First-principles data

## Rh(PF3)4/RhSi(011) (MnP-type, Si-terminated, axes b < a < c)
rev-vdW-DF2 results
remark: some starts fell apart, so it may be short-lived
shortest Rh–Si bond length between adsorbate and surface: 2.58 Å
nearest-neighbour distance from adsorbate Rh to surface Rh: 2.97 Å
shortest P–Rh bond length between adsorbate and surface: 2.38 Å
maximum Rh-P bond length within the adsorbate: 2.53 Å
maximum F-P bond length within the adsorbate: 1.74 Å